Simulation summary

r2SCAN50 run on rhombohedral CaBi₂SnO₆ [R3, rhombohedral], neutral V(O) center (3-fold site), supercell of 40 atoms finished: theoretical largest energy gap near the Fermi level = 5.069 eV, theoretical energy of the lowest unoccupied state relative to the highest occupied state = 5.069 eV
DFT (r2SCAN) run on KCr3O8 [P-1], neutral Cr vacancy (4-fold site), 36-atom cell (remark: doubtful) finished: theoretical largest energy gap near the Fermi level = 0.651 eV
hybrid DFT (HSE06) run on monoclinic LiYW₂O₈ [P2/c, monoclinic] finished: theoretical largest energy gap near the Fermi level = 5.117 eV, theoretical energy of the lowest unoccupied state relative to the highest occupied state = 5.117 eV
hybrid DFT (HSE06) run on triclinic AgIn₂Po₃At [P1, triclinic], Te(At) center, 1 of 4 replaced finished: theoretical largest energy gap near the Fermi level = 0.437 eV, theoretical energy of the lowest unoccupied state relative to the highest occupied state = 0.000 eV